r2SCAN run on brizziite (NaSbO₃) finished: shear modulus = 41.9 GPa, Young's modulus = 108 GPa, Poisson ratio = 0.29, density = 4.94 g/cm³, hydrostatic bulk modulus = 74.1 GPa, universal anisotropy index = 1.9; vs lab value: density 4.82 g/cm³ (brizziite, specific gravity)